A neutral Vac_N center (next to 4 Al) in Al2GaN3 (P3m1, trigonal) (supercell size: 24 atoms) was studied in PBE (remark: doubtful: the moment doesn't fit the electron count, so bands are partly filled on this k-mesh), where its M_tot per cell equals 0.532 Bohr magnetons and its largest atomic spin magnetic moment equals 0.013 Bohr magnetons.
A neutral Ga vacancy (site 1 of 2) in In3Ga2AlP6 (P3m1) (36-atom cell) was studied in PBE (remark: doubtful: the moment doesn't fit the electron count, so bands are partly filled on this k-mesh), where its M_tot per cell equals 1.225 Bohr magnetons and its largest atomic spin magnetic moment equals 0.189 Bohr magnetons.
Within PBEsol, a neutral Zr vacancy in SrZrN2 (R-3m) (28-atom cell) (remark: doubtful: the moment doesn't fit the electron count, so bands are partly filled on this k-mesh) is found to have a M_tot per cell of 3.261 Bohr magnetons and a largest atomic spin magnetic moment of 0.134 Bohr magnetons.
A Pb_V center in VTiO3 (R3c, rhombohedral) (12.5% Pb doping) was studied in rSCAN (remark: not the ground state), where its M_tot per cell equals 21 Bohr magnetons and its largest atomic spin magnetic moment equals 2.346 Bohr magnetons.
Within PBE+D4, an As_S center in SbSBr (Pnma, orthorhombic) (substituted fraction x = 1/8) (remark: doubtful: the moment doesn't fit the electron count, so bands are partly filled on this k-mesh) is found to have a M_tot per cell of 0.856 Bohr magnetons and a largest atomic spin magnetic moment of 0.301 Bohr magnetons.
An As_Se center (site 1 of 4) in MoWSe4 (P-3m1, trigonal) (substituted fraction x = 1/24) was studied in PBE+D3(BJ) (remark: doubtful), where its M_tot per cell equals 0.171 Bohr magnetons and its largest atomic spin magnetic moment equals 0.021 Bohr magnetons.
Within mBJ, a neutral Vac_Ge center (site 2 of 2) in GeSi2N4 (Pm, monoclinic) (supercell size: 28 atoms) is found to have a M_tot per cell of 4 Bohr magnetons and a largest atomic spin magnetic moment of 0.628 Bohr magnetons.
Within r2SCAN, a Mn_Cu center in stannite SnHgCu2Se4 (25% Mn doping) (remark: doubtful: the moment doesn't fit the electron count, so bands are partly filled on this k-mesh) is found to have a M_tot per cell of 4.433 Bohr magnetons and a largest atomic spin magnetic moment of 4.226 Bohr magnetons.
Within PBEsol+U, a neutral Mn vacancy in LiMnRhO4 (Imma) (28-atom cell) is found to have a M_tot per cell of 11 Bohr magnetons and a largest atomic spin magnetic moment of 3.108 Bohr magnetons.
A N_S center (next to 3 In) in GaInSSe (R3m, rhombohedral) (substituted fraction x = 1/8) was studied in r2SCAN+D3(BJ) (remark: doubtful), where its M_tot per cell equals 0.994 Bohr magnetons.
Within PBE, a Sb_S center (site 2 of 3) in Zn4Mg2S3Te3 (P3m1, trigonal) (substituted fraction x = 1/9) (remark: doubtful) is found to have a M_tot per cell of 0.418 Bohr magnetons and a largest atomic spin magnetic moment of 0.070 Bohr magnetons.
Within B3LYP, a Cu_Sn center (3-fold site) in ZnSnSeTe (P3m1, trigonal) (substituted fraction x = 1/8) (remark: doubtful) is found to have a M_tot per cell of 0.000 Bohr magnetons and a largest atomic spin magnetic moment of 0.000 Bohr magnetons.
An As_Te center in SnK4Te4 (P-43m, cubic) (6.25% As doping) was studied in LDA, where its M_tot per cell equals 1 Bohr magnetons and its largest atomic spin magnetic moment equals 0.774 Bohr magnetons.
Within PBEsol, a F_O center (site 2 of 2) in TiSrO3 (P4/mbm, tetragonal) (substituted fraction x = 1/18) (remark: doubtful) is found to have a M_tot per cell of 0.132 Bohr magnetons and a largest atomic spin magnetic moment of 0.030 Bohr magnetons.
Within PBE, a neutral Al interstitial in GaAlO3 (R-3) (40-atom cell) is found to have a M_tot per cell of 1 Bohr magnetons and a largest atomic spin magnetic moment of 0.185 Bohr magnetons.
A Fe_Mn center in MnSe (R-3m, rhombohedral) (substituted fraction x = 1/14) was studied in PBE, where its M_tot per cell equals 1 Bohr magnetons and its largest atomic spin magnetic moment equals 4.053 Bohr magnetons.
Within WC, a Hf_Ta center in TaLaBa2O6 (R-3, rhombohedral) (substituted fraction x = 1/4) is found to have a M_tot per cell of 1 Bohr magnetons and a largest atomic spin magnetic moment of 0.120 Bohr magnetons.
Within HSE06@PBE, a neutral Vac_H center in Mg3NH3 (Pm-3m, cubic) (supercell size: 56 atoms) (remark: doubtful) is found to have a M_tot per cell of 1 Bohr magnetons.
Ge substituting for As (next to 4 B) in Al4B4Sb5As3 (P3m1) (1 in 9) was studied in PBE (remark: doubtful), where its M_tot per cell equals 0.226 Bohr magnetons and its largest atomic spin magnetic moment equals 0.023 Bohr magnetons.
Within PBEsol, Fe substituting for Si (6-fold site) in γ-Si3N4 (Fd-3m) (16.7% Fe) is found to have a M_tot per cell of 2 Bohr magnetons and a largest atomic spin magnetic moment of 1.721 Bohr magnetons.
A neutral Mg vacancy (site 2 of 2) in Mg2CdZnO4 (P3m1) (32-atom cell) was studied in PW91, where its M_tot per cell equals 1.999 Bohr magnetons and its largest atomic spin magnetic moment equals 0.368 Bohr magnetons.
Within PBEsol, a neutral Vac_Ga center (site 1 of 2) in AlGa5N6 (P31m, trigonal) (supercell size: 36 atoms) is found to have a M_tot per cell of 3.001 Bohr magnetons and a largest atomic spin magnetic moment of 0.443 Bohr magnetons.
Within HSEsol, a Ge_Sb center in AgNa2Sb (Cmcm, orthorhombic) (25% Ge doping) (remark: doubtful: the k-mesh, or the interpolation on it, may be too coarse) is found to have a M_tot per cell of 0.250 Bohr magnetons and a largest atomic spin magnetic moment of 0.045 Bohr magnetons.
A Sn_Sb center in a sheet of InSbSe2Te (14.3% Sn doping) was studied in PBE+D3 (remark: doubtful), where its M_tot per cell equals 0.449 Bohr magnetons and its largest atomic spin magnetic moment equals 0.033 Bohr magnetons.
A Te_I center in SbSI (Pnma, orthorhombic) (substituted fraction x = 1/8) was studied in LDA (remark: doubtful: the moment doesn't fit the electron count, so bands are partly filled on this k-mesh), where its M_tot per cell equals 0.873 Bohr magnetons and its largest atomic spin magnetic moment equals 0.216 Bohr magnetons.
Within MS2, a Si_Al center (next to 3 As and 1 Sb) in Al3PAsSb (P3m1, trigonal) (8.33% Si doping) (remark: doubtful) is found to have a M_tot per cell of 0.444 Bohr magnetons and a largest atomic spin magnetic moment of 0.062 Bohr magnetons.
P substituting for Se (site 3 of 3) in a sheet of W2MoS3Se3 (11.1% P) was studied in PBEsol (remark: doubtful: the moment doesn't fit the electron count, so bands are partly filled on this k-mesh), where its M_tot per cell equals 0.556 Bohr magnetons and its largest atomic spin magnetic moment equals 0.091 Bohr magnetons.
A Cl_S center (site 6 of 6) in ScLiS2 (P3m1, trigonal) (substituted fraction x = 1/18) was studied in PBE (remark: doubtful: the moment doesn't fit the electron count, so bands are partly filled on this k-mesh), where its M_tot per cell equals 0.759 Bohr magnetons and its largest atomic spin magnetic moment equals 0.124 Bohr magnetons.
A Co_Fe center in epsilon-FeSi (P2_13, cubic) (25% Co doping) was studied in r2SCAN (remark: doubtful: the moment doesn't fit the electron count, so bands are partly filled on this k-mesh), where its M_tot per cell equals 3.153 Bohr magnetons and its largest atomic spin magnetic moment equals 1.129 Bohr magnetons.
Within r2SCAN, a neutral N_i center in nitratine (NaNO3) (R-3c, rhombohedral) (supercell size: 30 atoms) is found to have a M_tot per cell of 1 Bohr magnetons and a largest atomic spin magnetic moment of 0.212 Bohr magnetons.
A N_C center (next to 4 Si) in TiSi2C3 (P6_3mc, hexagonal) (16.7% N doping) was studied in rSCAN (remark: doubtful), where its M_tot per cell equals 0.235 Bohr magnetons and its largest atomic spin magnetic moment equals 0.217 Bohr magnetons.
A neutral Vac_Sb center (site 3 of 3) in a sheet of BiSb3Se4Te2 (supercell size: 20 atoms) was studied in r2SCAN (remark: doubtful), where its M_tot per cell equals 0.333 Bohr magnetons and its largest atomic spin magnetic moment equals 0.030 Bohr magnetons.